Relaxed structures from a DFT study of the gas-phase oxidative addition Rh(Me-amd)(CO)2 + CH3CH2I → Rh(Me-amd)(C2H5)I(CO)2; Me-amd: N,N'-dimethylacetamidinate

They can include metastable forms and fragments. Learned potentials proposed many of the starting structures.

A free molecule (8 C, 14 H, 1 I, 2 N, 2 O and 1 Rh atoms, singlet), relaxed in ωB97X-D3(BJ):
28
pbc="F F F"
Rh 0.271 -0.563 1.026
C -0.413 1.315 1.633
H 0.137 1.635 2.532
H -0.112 1.969 0.804
C -1.914 1.393 1.872
H -2.229 0.82 2.76
H -2.48 1.02 1.005
H -2.225 2.439 2.041
C 2.699 0.434 -0.781
H 3.22 0.988 0.015
H 3.134 -0.578 -0.846
H 2.886 0.96 -1.731
N 1.288 0.379 -0.477
C 0.337 0.098 -1.358
C 0.511 0.067 -2.844
H 1.275 0.784 -3.171
H 0.834 -0.945 -3.137
H -0.432 0.293 -3.359
N -0.77 -0.242 -0.707
C -1.875 -0.957 -1.299
H -2.137 -0.549 -2.288
H -2.761 -0.855 -0.652
H -1.646 -2.031 -1.409
C -1.019 -1.519 2.081
O -1.791 -2.118 2.654
C 1.62 -0.615 2.388
O 2.452 -0.634 3.157
I 1.14 -2.987 0.09
